Simulation summary

1. Ti2MnPt2CoAl2 (P-4m2): PET-OMat-S (machine-learned potential) volume 13.9 Å³/atom